Calculated properties

HSE06 gives AlZn4 (Cmmm) an atomic volume of 17.1 Å^3/atom.